formula & space group & method & result \\
\hline
As1 C3 Sc6 & P21/m & r2SCAN & arsenic electric field gradient (Vzz) -5.98 ×10²¹ V/m²; arsenic electric field gradient (EFG) asymmetry parameter 0.51; absolute value of eQV_zz/h at the arsenic nucleus 45.0 MHz; highest As NQR frequency 23.4 MHz \\
As2 Cu4 K1 & R-3m & r2SCAN & imaginary part of the interband dielectric function at 3 eV 11; imaginary part of the interband dielectric function at 5 eV 6.9 \\
Co3 Fe2 Si1 & Cmmm & r2SCAN & bare conduction-electron plasma energy Ep 5.27 eV; lowest volume plasmon energy Ep 18.13 eV; opaque-surface solar absorptance α_sol 43 %; visible light transmittance of a 10 nm film 22 %; spectral width of the indefinite-permittivity range 0.00 eV; mean ε2 over 800–2500 nm (interband only, no Drude term) 24 \\
Ba1 Cu1 F4 & Cmc21 & r2SCAN & spacing between the uppermost valence band and the next one of like spin 0.00 eV \\
Pd5 Ti6 Zn1 & Cmmm & r2SCAN & ρλ along the worst axis 12.5 ×10⁻¹⁶ Ω m² \\
Br1 C1 N3 Y2 & Cmmm & r2SCAN & 4p orbital population per Br atom (occupied states) 5.4; occupied Br 4p band center relative to the valence band maximum -3.64 eV \\
CeUCl6 & P-6 & r2SCAN+U & 5d orbital population per Ce atom (occupied states) 1.5; 4f orbital population per Ce atom (occupied states) 1.2; occupied Ce 4f band center relative to the valence band maximum -1.36 eV; 6d orbital population per U atom (occupied states) 1.6; 5f orbital population per U atom (occupied states) 3.2; occupied U 5f band center relative to the valence band maximum -0.13 eV \\
Dy1 O8 Rb1 Se2 & P-3 & r2SCAN & splitting of the top two valence bands 0.00 eV \\
MgZr4O9 & C2/m & r2SCAN with spin–orbit coupling & spin splitting ΔEVB 0.00 meV; spin-splitting parameter α of the valence band 0.00 eV Å; magnitude of the conduction-band spin splitting 0.00 meV; conduction-band spin-splitting coefficient α 0.00 eV Å \\
As3 Ca2 Ni4 Sb1 & P-4m2 & r2SCAN & N(EF) including spin-orbit coupling 0.57 per eV per atom \\
At1 Cs1 O3 & R3m & r2SCAN & computed direct band gap 2.64 eV; computed band gap in the presence of spin-orbit coupling 1.75 eV; computed Eg^dir (with SOC) 1.75 eV \\
In1 La1 Rh4 & F-43m & r2SCAN & real permittivity ε′ at 633 nm -7.5; dielectric loss factor ε″ at 633 nm wavelength 26 \\
Au1 Co1 Pd2 & P4/mmm & r2SCAN & 3d orbital population per Co atom (occupied states) 7.6; Co 3d-band center vs. EF (occupied states) -2.67 eV; 4d orbital population per Pd atom (occupied states) 9.4; Pd 4d-band center vs. EF (occupied states) -2.80 eV; 5d orbital population per Au atom (occupied states) 9.7; Au 5d-band center vs. EF (occupied states) -4.31 eV \\
Mg2Ag5In3 & C2/m & r2SCAN & nearest-neighbour Ag–Ag distance 2.76 Å; shortest Ag–In bond length 2.76 Å; shortest Mg–Ag bond length 2.90 Å \\
Ra2CdAs2 & Cmc21 & r2SCAN+rVV10 & average electron effective mass 0.12 m₀ \\
FrPu2F8 & C2/m & r2SCAN & shortest Pu–F bond length 2.29 Å; shortest Fr–F bond length 3.03 Å \\